First-principles data

At the DFT (PBEsol) level, the neutral oxygen vacancy (site 2 of 4) in As1 Nb1 O4 (Pc) (pure-element reservoirs, 24-atom supercell) shows a formation energy of 4.47 eV. At the HSE06+D3(BJ) level, ordered HgSe0.5S0.5 (P2_1/m) shows a mean electron effective mass of 0.40 electron masses. According to r2SCAN+SOC, Ru5 Ta4 Zn1 (P4/mmm) (remark: doubtful: it includes the strain energy of another functional's geometry) has a formation energy of -0.42 eV per atom. According to DFT-LDA, a (100) slab of C6 Mo1 Ta4 V1 (C2/m) (slab thickness = 9.3 Å) (remark: doubtful) has a density of states within about 0.2 eV of the Fermi level of 0.361 states/eV per atom. According to PET-OMat-S (machine-learned potential), the (110) surface of MgHfPt2Bi2 (I-42d) (4.6 Å film) has a surface energy of 0.83 J/m². At the r2SCAN meta-GGA level, a neutral magnesium-on-lanthanum antisite (site 5 of 5) in Bi1 La14 Mg1 (P4/mmm) (32-atom supercell) shows a mean outward shift of the defect site's first shell of neighbours of -0.042 Å. According to HISS, a (11-20) slab of Al2 Ni1 Pd3 Zr2 (P3m1) (slab thickness = 8.4 Å) has a work function of 4.31 eV. According to vdW-DF2, substitutional tantalum on the niobium site in D022 NbPd3 (I4/mmm) (1 of 9 replaced) has a density of states within about 0.4 eV of the Fermi level of 0.525 states/eV per atom.